Computed values

Crystal; Symmetry; Case; Method; Remark; Result
amorphous oxide of In and Zn in the atomic ratio 1:2; -; In atom (bonded to 6 O at 2.14 to 2.24 Å), defect-free quenched configuration #5; HSE06 on r2SCAN geometries; "such values missed their lab check, which had only other elements; a learned potential made the glass"; quadrupole coupling C_Q of ¹¹⁵In -145 MHz
CH3NCH adsorbed on Al/Cu-terminated η2-CuAl(001) (axes b < c < a); -; -; rev-vdW-DF2; -; "shortest bond from adsorbate C to surface Al 2.03 Å; shortest bond from adsorbate N to surface Al 1.99 Å; longest C-H bond length within the adsorbate 1.11 Å; longest C-N bond length within the adsorbate 1.47 Å"
non-crystalline CaMgSi2O6; -; reaction Ca-O + H2 → Ca-H + H-O of one molecule with one Ca-O bond, for the bond with the lowest-energy transition state found; rev-vdW-DF2 on r2SCAN+rVV10 geometries; "barely checked against measurements; a learned potential made the glass; probably about 0.2 eV too low, to judge by coupled cluster on molecules; the search is unsure in glasses with a metal; the attacked bond doesn't fully break"; activation barrier (from the molecule's lowest state beside the bond) 0.94 eV
the gas-phase dissociative ionization e⁻ + BMe2(Me-amd) → BMe(Me-amd) + CH3⁺ + 2 e⁻; -; Me-amd: N,N'-dimethylacetamidinato; ωB97M-V//ωB97X-D3(BJ); not checked against measurements; thermochemical threshold energy at 0 K 13.18 eV
the aqueous cleavage of the Si-O bond of Si(CH3)(OH)2-OSiH3 (a cluster model of a low-k organosilicate) by water; -; no further explicit waters, etchant at 1 mol/L, associative path; PBE0-D3(BJ)/SMD//B3LYP-D4; this method missed its lab check; "Gibbs energy of the reactant complex relative to the separated reactants (25 °C) 5.1 kJ/mol; Gibbs energy of the first transition state relative to the separated reactants (Si-O forms, 25 °C) 123.7 kJ/mol; Gibbs energy of the intermediate relative to the separated reactants (adduct, 25 °C) 117.7 kJ/mol; Gibbs energy of the second transition state relative to the separated reactants (Si-O breaks and H transfer, 25 °C) 148.3 kJ/mol; Gibbs energy of the product complex relative to the separated reactants (25 °C) 26.3 kJ/mol"
NH3* → NH2* + H* on Ir(211) at an hfac precoverage of 1.6 nm⁻²; -; 1.82 nm² cell, hfac: hexafluoroacetylacetonate; RPBE//rev-vdW-DF2; not checked against measurements; reaction energy (each species adsorbed separately) -0.23 eV
CH3OH* → CH2OH* + H* on Ru(0001) with 1.3 2,3-dimethylbutadiene molecules per nm² preadsorbed; -; 1.59 nm² cell, dmbd: 2,3-dimethylbutadiene; rev-vdW-DF2; "this method missed its lab check on clean surfaces' barriers; the clean surface's cell may differ in width"; energy of the transition state less that on the clean surface, both relative to the gas 0.15 eV
amorphous GeSe2; -; reaction Ge-Se + H2 → Ge-H + H-Se of one molecule with one Ge-Se bond, at one 2.38 Å bond picked as typical, with the attacked Ge bonded to 4 Se, and the leaving Se to 2 Ge at an angle of 80° to the bond, at the transition state; r2SCAN+rVV10; "a learned potential made the glass; other bonds change too"; "imaginary wavenumber with the rest of the glass held still 226 cm-1; distance from the attacked Ge to the leaving Se 3.89 Å; distance from the attacked Ge to the molecule's attacking H 1.97 Å; distance from the molecule's attacking H to the transferred H 0.82 Å; distance from the leaving Se to the transferred H 2.04 Å"
elementary step SiCl4(ads) → SiCl3(ads) + Cl(ads) on PF3-precovered (2.9 nm⁻²) δ-Ni2Si(100) with Ni termination, indexed in the b < a < c setting; -; surface cell area 1.05 nm²; harmonic transition-state theory on rev-vdW-DF2; "this method missed its lab check on clean surfaces' barriers; the layer rearranges into a higher form than its reference, and a lower one may exist; any barrier to entering the layer is left out; the saddle is mainly another motion than the bond's breaking"; log10 of the reaction probability per collision from the gas (300 °C, if the layer doesn't block it) -2.7
amorphous In-Ga oxide (In:Ga = 1:2); -; "O atom (bonded to 3 Ga; 3.17 Å from the defect) at an O vacancy (charge 0; the missing O was bonded to 3 Ga; nearest metals Ga at 1.5 Å, Ga at 1.6 Å, Ga at 2.6 Å, In at 3.1 Å and Ga at 3.4 Å)"; r²SCAN; "not checked against measurements; a learned potential made the glass; with the core hole its sign may differ"; "initial-state O 1s binding-energy shift (relative to its element's mean in the defect-free film) -0.19 eV; initial-state O 1s binding-energy shift (relative to the same atom without the defect) -0.37 eV"
Si0.5Ge0.5 (100) (2×1) dimer-reconstructed surface, one H per dimer atom, with 13.1 extra O/nm²; -; recoil ejection of H from the surface, 6.822 eV H recoil perpendicular to and away from the surface, outermost site, 1 H–O surface bond, cell area 1.22 nm², 0 K, one run; r2SCAN molecular dynamics; -; "force pulling the H back (at 1.53 fs) 4.63 eV/Å; force pulling the H back (at 3.34 fs) 5.67 eV/Å; force pulling the H back (at 6.22 fs) 2.60 eV/Å; force pulling the H back (at 12.96 fs) 0.40 eV/Å"
wurtzite AlN; P63mc; B on Al's site next to B on Al's site, charge +1, C1 symmetry, local vibrational mode: the highest of 2; r²SCAN; -; "harmonic wavenumber 965 cm-1; harmonic wavenumber (¹⁰B in place of ¹¹B at both of the defect's B) 994 cm-1"